With r2SCAN, we obtain for TaTi2VO8 in Pmmm, No. 47 an electronic density of states near the Fermi level (within about 0.4 eV) of 0.314 states/eV per atom, a spin polarisation in the vicinity of the Fermi level of 69.80 % and a largest on-site spin moment of 1.591 Bohr magnetons.